First-principles data

## VZn$_{3}$ in contact with 4H-SiC (000-1)
r²SCAN results
interface energy: 1.78 J/m²